Q: What does rev-vdW-DF2 give for an ordered monolayer of the sulfonic acid C18H38O3S (R-SO3H → RSO3* + ½ H2, R = octadecyl) on pristine Al(111) (remark: this kind of calculation missed its lab check)?
A: The most stable coverage by energy per molecule (among 3.63, 4.15 and 4.84) is 3.63 molecules/nm².